Simulation summary

According to DFT (r2SCAN), delafossite CoPtO₂ (P = 15 GPa) has a ΔV/V0 of -5.052 %.
At the hybrid DFT (HSE06) level, Ga₃CuAs₂Se₂ (P4̄m2) (P = 3 GPa) shows a ΔV/V0 of -3.917 %.
According to DFT (r2SCAN), RbCsBr₂F₂ (I4mm) (P = 3 GPa) has a ΔV/V0 of -10.46 %.
According to hybrid DFT (HSE06), YScIn2N4 (I4/mmm) (at 8 GPa) has a ΔV/V0 of -3.846 %.
According to DFT (r2SCAN), CoPt3Al4 (R3) (at 4.5 GPa) has a ΔV/V0 of -2.170 %.
According to hybrid DFT (HSE06), Na2InGaSe4 (I-4) (at 1 GPa) has a ΔV/V0 of -3.658 %.
According to DFT (PBEsol), ordered Ge₀.₂₅Si₀.₇₅ (P4̄m2) (P = 1.5 GPa) has a ΔV/V0 of -1.631 %.
According to r2SCAN+D3(BJ), ordered Zr₀.₇₅Ti₀.₂₅S₂ (R3̄m) (P = 4 GPa) has a ΔV/V0 of -8.361 %.
According to r2SCAN+D3(BJ), BiAsSe₃ (R3m) (P = 3 GPa) has a ΔV/V0 of -6.374 %.
According to DFT (r2SCAN), Ta5W (P-3m1) (at 8 GPa) has a ΔV/V0 of -3.374 %.
At the DFT (r2SCAN) level, Ni₂PdVGe₂ (P4mm) (P = 15 GPa) shows a ΔV/V0 of -6.863 %.
According to hybrid DFT (HSE06), PbHgS₂ (P4̄m2) (P = 1.5 GPa) has a ΔV/V0 of -2.980 %.